formula & space group & method & result \\
\hline
cubic IrLaRa₂O₆ & Fm3̄m, No. 225 & r2SCAN & Fermi-level density of states g(EF) in the presence of SOC 0.27 per eV per atom \\
rhombohedral U₃ScCs₂O₁₂ & R3̄m, No. 166 & r2SCAN & Fermi-level density of states g(EF) in the presence of SOC 0.35 per eV per atom \\
IrPdZnGa & F-43m & r2SCAN & Fermi-level density of states g(EF) in the presence of SOC 0.39 per eV per atom \\
orthorhombic SnIrY₃ & Cmcm, No. 63 & r2SCAN & Fermi-level density of states g(EF) in the presence of SOC 0.75 per eV per atom \\
TiNiSi-type LaPtSn & Pnma & r2SCAN & Fermi-level density of states g(EF) in the presence of SOC 0.67 per eV per atom \\
orthorhombic PtRuMg₄La₂ & Amm2, No. 38 & r2SCAN & Fermi-level density of states g(EF) in the presence of SOC 0.65 per eV per atom; atomization energy per atom with SOC 3.68 eV/atom \\
monoclinic Cu₂PtSc₈ & C2/m, No. 12 & r2SCAN & Fermi-level density of states g(EF) in the presence of SOC 0.51 per eV per atom; atomization energy per atom with SOC 4.47 eV/atom \\
trigonal In₆PtSr₂ & P3̄m1, No. 164 & r2SCAN & Fermi-level density of states g(EF) in the presence of SOC 0.46 per eV per atom \\